Q: What does r2SCAN+U give for MgVF₄ (Cmmm) (at 300 K)?
A: The lattice thermal conductivity is 17 W/(m K), the isotopically pure lattice thermal conductivity is 17 W/(m K), the lattice thermal conductivity in 100 nm grains is 13 W/(m K), the lattice thermal diffusivity is 5.7 mm²/s, the isochoric heat capacity is 2.92 MJ/(m³ K) and the heat capacity weighted anharmonic linewidth percent of frequency is 1.4.

Q: What does r2SCAN+rVV10 give for Tl₂ZrS₃ (P2₁/m) (at 300 K)?
A: The median speed (heat carriers along the best direction) is 1.5 km/s and the median lifetime (heat carriers along the best direction) is 2.1 ps.

Q: What does r²SCAN give for ordered Sr₁.₂₅Ca₀.₇₅Si (Pm)?
A: The mean longitudinal polar phonon is 28 meV.

Task: estimate the r2SCAN+U result for 6H-Ba₃NiRu₂O₉.
Answer: highest mode slope 6.3 cm-1/GPa, highest mode Gruneisen parameter 1.02, least Gruneisen parameter of modes from 50 cm-1 -0.5 and bulk modulus 122 GPa